Computed values

r2SCAN ΔSCF on r2SCAN+rVV10 geometries gives an F atom (bonded to Mo, and to Si of the surface; one of 3 alike) of intact adsorbed MoF6 on bare CoSi2(111), ending in a Si-Co-Si trilayer (coverage 0.91 per nm²) (remark: its lab check passed, but had no case like this; partly dissociated, with a bond stretched by over 18%; at best metastable, as a reacted form is lower) a core-level F 1s binding energy (from the Fermi level, calibrated to one measured line) of 685.69 eV.